Simulation summary

## β-triboron silicide, C on the Si site (CSi), atomic position 8i: 0.23, 0.25, 0.56
r²SCAN with HSE06 band edges results
transition level ε(0/-1) measured from the VBM: 1.70 eV
transition level ε(0/-1) measured down from the CBM: 0.48 eV

## scandium orthotantalate (Pnc2, no. 30), O vacancy (VO), crystallographic site 4c, frac. coords. [0.19, 0.21, 0.29]
r²SCAN with HSE06 band edges results
remark: further charges may be stable
transition level ε(+2/+1) measured from the VBM: 3.62 eV
transition level ε(+2/+1) measured down from the CBM: 1.62 eV
transition level ε(+1/0) measured from the VBM: 4.26 eV
transition level ε(+1/0) measured down from the CBM: 0.98 eV